Computed values

| formula | space group | system | functional | remark | result |
|---|---|---|---|---|---|
| TiNb2Mg2 | I4/mmm | at the lattice parameters of Mg2Hf2Ti | optB88-vdW | - | near-Fermi-level density of states (DOS, window half-width ≈ 0.2 eV) 1.421 states/eV per atom |
| LaAg2Ca | Fm-3m | at the lattice parameters of CaMg2La | BLYP | - | near-Fermi-level density of states (DOS, window half-width ≈ 0.2 eV) 0.993 states/eV per atom; average Fermi velocity 3.499 10⁵ m/s |
| Sc3Se2S2 | C2/m | (001)-plane biaxial strain: +3%, cell clamped out of plane | HISS+SOC | - | near-Fermi-level density of states (DOS, window half-width ≈ 0.2 eV) 0.232 states/eV per atom; elastic strain energy 19.39 meV per atom; average in-plane stress (tensile positive) 4.537 GPa |
| Sn3CdSe4 | P4/mmm | under +4.5% shear between [100] and [001] | HSE03 | - | near-Fermi-level density of states (DOS, window half-width ≈ 0.2 eV) 0.060 states/eV per atom; elastic strain energy 3.023 meV per atom; σ_shear 0.809 GPa |
| GaPt2Ti | P6_3/mmc | - | r2SCAN | - | near-Fermi-level density of states (DOS, window half-width ≈ 0.2 eV) 0.475 states/eV per atom |
| Ti3STe5 | P3m1 | at the lattice parameters of Hf3STe5 | r2SCAN+rVV10 | - | near-Fermi-level density of states (DOS, window half-width ≈ 0.2 eV) 0.449 states/eV per atom |
| CuZrHf2N | P4/mmm | at the lattice parameters of Hf2ZrAgN | PBEsol | - | near-Fermi-level density of states (DOS, window half-width ≈ 0.2 eV) 0.477 states/eV per atom; direction-averaged Drude plasma frequency 4.090 eV; bare in-plane plasma frequency ωp,ab 3.990 eV; c-axis Drude plasma frequency 4.283 eV; ρ × λ (directional average) 14.48 10⁻¹⁶ Ω m²; bulk resistivity × MFP, basal plane 15.02 10⁻¹⁶ Ω m² |
| Ga5Hf | Cmmm | - | PBEsol | - | near-Fermi-level density of states (DOS, window half-width ≈ 0.2 eV) 0.442 states/eV per atom |
| Mg3Hg2O5 | I4/mmm | - | TASK | - | near-Fermi-level density of states (DOS, window half-width ≈ 0.2 eV) 0.075 states/eV per atom |
| RuCrNbTa | P4mm | - | AM05+SOC | - | near-Fermi-level density of states (DOS, window half-width ≈ 0.2 eV) 0.445 states/eV per atom |
| ScPt6Zn | P4/mmm | - | BEEF-vdW | - | near-Fermi-level density of states (DOS, window half-width ≈ 0.2 eV) 0.850 states/eV per atom |
| MoWO4 | Cmmm | uniaxial strain ε = -1.5% along [001] | LDA | - | near-Fermi-level density of states (DOS, window half-width ≈ 0.2 eV) 0.271 states/eV per atom |
| NbTiSi2 | C2/m | - | PBEsol | - | near-Fermi-level density of states (DOS, window half-width ≈ 0.2 eV) 0.563 states/eV per atom; average Fermi velocity 4.668 10⁵ m/s; isotropic shear modulus μ (Hill approximation) 66.19 GPa; Young's modulus E in the Hill approximation 174.1 GPa; direction-averaged Drude plasma frequency 5.372 eV; ρ × λ (directional average) 10.19 10⁻¹⁶ Ω m² |
| CdTe | P6_3/mmc | - | MS0 | - | near-Fermi-level density of states (DOS, window half-width ≈ 0.2 eV) 0.237 states/eV per atom; average Fermi velocity 4.524 10⁵ m/s |
| Zr2NbSiC4 | P3m1 | - | PBEsol | - | near-Fermi-level density of states (DOS, window half-width ≈ 0.2 eV) 0.384 states/eV per atom; isotropic shear modulus μ (Hill approximation) 49.18 GPa; Young's modulus E in the Hill approximation 134.4 GPa; single-crystal elastic constant C11 251.0 GPa; single-crystal elastic constant C12 114.3 GPa; single-crystal elastic constant C13 121.2 GPa |
| MoNbSe2Te2 | P3m1 | - | r2SCAN | - | near-Fermi-level density of states (DOS, window half-width ≈ 0.2 eV) 0.523 states/eV per atom; largest atomic spin magnetic moment 0.000 μB |
| Mo3N | R-3c | at the lattice parameters of Ti3N | HISS | - | near-Fermi-level density of states (DOS, window half-width ≈ 0.2 eV) 0.507 states/eV per atom |
| Ru2CuAl3 | Cmmm | at 2.5 GPa | LDA | - | near-Fermi-level density of states (DOS, window half-width ≈ 0.2 eV) 0.319 states/eV per atom |
| Zr2N | I41/amd | - | HSE12s+SOC | - | near-Fermi-level density of states (DOS, window half-width ≈ 0.2 eV) 0.337 states/eV per atom |
| AuPtRuV | Pmmm | +1.5% isotropic strain within the (100) plane | r2SCAN+D3(BJ)-ATM | doubtful | near-Fermi-level density of states (DOS, window half-width ≈ 0.2 eV) 0.742 states/eV per atom; average Fermi velocity 3.269 10⁵ m/s; spin polarization near the Fermi level 72.65 %; largest atomic spin magnetic moment 1.658 μB; elastic strain energy 5.529 meV per atom; average in-plane stress (tensile positive) 3.904 GPa |
| Cu3LaSi | P4mm | - | vdW-DF3-opt1 | - | near-Fermi-level density of states (DOS, window half-width ≈ 0.2 eV) 0.593 states/eV per atom |
| BaSi2 | P6/mmm | +1% strain along the [11-20] axis, no transverse cell relaxation | revTPSS | - | near-Fermi-level density of states (DOS, window half-width ≈ 0.2 eV) 0.582 states/eV per atom; average Fermi velocity 5.634 10⁵ m/s; elastic strain energy 0.642 meV per atom; uniaxial stress (tension positive) 0.741 GPa |
| Zr2HfYN | P4/mmm | - | mBEEF | - | near-Fermi-level density of states (DOS, window half-width ≈ 0.2 eV) 0.945 states/eV per atom |
| Sc4CN | P2/m | - | PBEsol | - | near-Fermi-level density of states (DOS, window half-width ≈ 0.2 eV) 0.969 states/eV per atom; direction-averaged Drude plasma frequency 3.001 eV; ρ × λ (directional average) 13.36 10⁻¹⁶ Ω m² |
| Ag2RbF3 | Immm | at the lattice parameters of RbNa2F3 | PBEsol | - | near-Fermi-level density of states (DOS, window half-width ≈ 0.2 eV) 0.136 states/eV per atom |
| Ru2BaSiP | I4mm | - | revTPSS | - | near-Fermi-level density of states (DOS, window half-width ≈ 0.2 eV) 0.407 states/eV per atom |
| NbTaTi2C4 | Pmm2 | - | HSE06 | - | near-Fermi-level density of states (DOS, window half-width ≈ 0.2 eV) 0.242 states/eV per atom |
| Al2CuNiRu | I4mm | - | AM05 | - | near-Fermi-level density of states (DOS, window half-width ≈ 0.2 eV) 0.441 states/eV per atom |
| Ag2CuSn | Imm2 | - | HSE06 | - | near-Fermi-level density of states (DOS, window half-width ≈ 0.2 eV) 0.193 states/eV per atom; average Fermi velocity 11.54 10⁵ m/s |
| Ga2Pt2SrBa | P-3m1 | - | HSE06 | - | near-Fermi-level density of states (DOS, window half-width ≈ 0.2 eV) 0.535 states/eV per atom |
| Al2Ni2Ba | C2/m | - | OFR2 | - | near-Fermi-level density of states (DOS, window half-width ≈ 0.2 eV) 0.645 states/eV per atom |
| SnLu3C | Pm-3m | - | PBEsol | - | near-Fermi-level density of states (DOS, window half-width ≈ 0.2 eV) 0.388 states/eV per atom; direction-averaged Drude plasma frequency 3.400 eV; ρ × λ (directional average) 20.66 10⁻¹⁶ Ω m² |